DFT results

We ran HSE06 on CrB-type NbB [Cmcm] (remark: not checked against measurements) and found that its ballistic conductance per area (across the (111) plane) is 0.497 ×10¹⁵ S/m² and its ballistic conductance per area (mean over all planes) is 0.514 ×10¹⁵ S/m².
When LaPd$_2$Al$_2$ [P4/nmm] (r2SCAN structure) is calculated with PBEsol, the ballistic conductance per area (across the (001) plane) is 0.297 ×10¹⁵ S/m², the ballistic conductance per area (across the (100) plane) is 0.702 ×10¹⁵ S/m², the ballistic conductance per area (across the (110) plane) is 0.673 ×10¹⁵ S/m², the ballistic conductance per area (across the (101) plane) is 0.660 ×10¹⁵ S/m² and the ballistic conductance per area (across the (111) plane) is 0.651 ×10¹⁵ S/m².